First-principles data

Task: estimate the DFT (PBEsol) result for a neutral oxygen vacancy (site 1 of 3) in tantalum oxide Ta2O5 (space group Cmmm) (28-atom cell, Ta-rich).
Answer: formation energy E_f 1.8 eV